First-principles data

| Formula | Symmetry | System | Theory | Result |
|---|---|---|---|---|
| LaCuGe2 | Cmcm, #63 | - | r2SCAN | mass density 7.17 g/cm^3; formation energy with respect to competing phases -18 meV per atom; cohesion energy 4.57 eV per atom; total density of states (TDOS) at E_F 0.27 per eV per atom |
| ScZrPt2 | P-3m1, #164 | wavelength: 633, thickness: 10 | PBEsol | lowest plasma energy E_p over electric-field directions 3.09 eV; principal plasma energy ratio ħω_p,mid/ħω_p,max 0.97; R(633 nm) 61 %; −Re(ε)/Im(ε) at a wavelength of 633 nm 0.64; L* 78; CIELAB red–green component -1 |